First-principles data

| Crystal | Space group | System | Method | Shortest O–Si bond length at the defect (64-site supercell, single k-point) [Å] | O–Si bond length (2nd shortest at the defect, 64-site supercell, single k-point) [Å] |
|---|---|---|---|---|---|
| zinc-blende SiGe | F-43m | interstitial O next to interstitial O, an ordered alloy, charge 0, Cs symmetry | HSE06 at r²SCAN's lattice | 1.612 | 1.615 |